Computed values

- Sc₅BiSe₄ in Immm, #71, +0.5% biaxial strain in the (001) plane: r2SCAN meta-GGA cell length a 3.963 Å, cell length b 5.628 Å, c 19.60 Å, theoretical density 5.695 g/cm^3, average nearest-neighbor distance ⟨dNN⟩ 2.742 Å, shortest Bi nearest-neighbour distance 2.814 Å
- Rb2SnH5F in I4mm, +1.5% uniaxial strain along [100]: DD-r2SCANH calculated Eg^dir 4.758 eV, median photon energy of the optical transitions 10.41 eV
- C₁₆H₁₁BrO in P2₁/c, #14, at 3 GPa: HSE06+D3 longest H–neighbour distance in the first coordination sphere 1.094 Å, volume strain εV -15.05 %
- Al₂TaN₃O in Immm, #71: DFT (PBEsol) lowest zone-centre optic mode frequency (negative when imaginary) -481.7 cm-1
- NbV₂Si₆ in C222, #21: DFT (PBEsol) enthalpy of formation -0.59 eV/atom
- AlGaP₂Te₄Se₄ in P1, #1, +1% uniaxial strain along [100], other dimensions held: HSE06 hybrid DFT calculated energy band gap 1.51 eV
- Ge₄SSeTe₂ in Fmm2, #42: revTPSS (remark: doubtful: it includes the strain energy of another functional's geometry) enthalpy of formation -0.13 eV/atom
- Au₃AsSeS₂ in Cm, #8: r2SCAN+rVV10 mean bond length between the Au site and its 2 nearest neighbours 2.372 Å
- InGaAl₃Sb₅ in Cm, #8, +1.6% biaxial strain in the (001) plane, other dimensions held: r2SCANh calculated energy band gap 1.25 eV
- Hf₃VCo₂Ge₃ in Amm2, #38: DFT (PBEsol) enthalpy of formation -0.66 eV/atom
- Fe₂PtPdNi₂ in P4/mmm, #123: HSE06 hybrid DFT (remark: doubtful: it relaxed to a cell whose proportions differ from the given one's by over 8%) incompressibility 179 GPa
- MnRuP in P-62m, #189: r2SCAN meta-GGA (remark: not the ground state) mean atomic volume 13.4 Å³ per atom
- La₂AlSi in Amm2, #38: PET-OMat-S (machine-learned potential) enthalpy of formation -0.58 eV/atom
- MgY2S3 in P-3m1: r2SCAN meta-GGA N(E) within ~0.2 eV of EF 0.276 states/eV per atom, arithmetic mean of the Voigt and Reuss shear moduli 48.30 GPa, Young's modulus (Voigt–Reuss–Hill average) 122.4 GPa, elastic constant C11 143.0 GPa, elastic constant C12 49.90 GPa, elastic constant C13 65.75 GPa
- SnZnS₂ in P3m1, #156: PET-MAD-S 1.6+D3(BJ) (machine-learned potential) elastic constant C44 13.13 GPa, ν (Hill average) 0.255
- CaSe₂ in C2/c, #15: HSE06 hybrid DFT enthalpy of formation -1.38 eV/atom
- Nb, +3.6% shear strain between [110] and [001]: r2SCAN meta-GGA (remark: doubtful: the k-mesh, or the interpolation on it, may be too coarse) strain energy 0.907 meV per atom, shearing stress (τ) 0.473 GPa
- SrBiFeSnO₆ in R3, #146: MS2 (remark: not the ground state) largest atomic spin magnetic moment 0.986 Bohr magnetons
- La3O in P6322: r2SCAN meta-GGA enthalpy of formation -1.46 eV/atom
- Mn₂CuC in R-3m, #166: PET-OMat-S (machine-learned potential) enthalpy of formation 0.02 eV/atom
- TaCrW in P-4m2, #115: DFT (PBEsol) N(E) within ~0.4 eV of EF 0.950 states/eV per atom
- Rb₂ZnGeSe₄ in P4₂/mcm, #132: HSE03 calculated energy band gap 0.87 eV
- Ca₂MnO₄ in I4/mmm, #139: r2SCAN meta-GGA (remark: not the ground state) cell length a 3.706 Å, c 11.81 Å, theoretical density 4.077 g/cm^3, average nearest-neighbor distance ⟨dNN⟩ 1.993 Å [observed: a = 3.67, c = 12.08 Å (K2MgF4 type), density 4.067 g/cm³ (K2NiF4 type, powder, 298 K, from measured lattice constants, X-ray density)]
- Ba₂Sr₄N₃H₃ in C2/m, #12, +0.5% biaxial strain in the (010) plane: r2SCAN+rVV10 mean atomic volume 20.4 Å³ per atom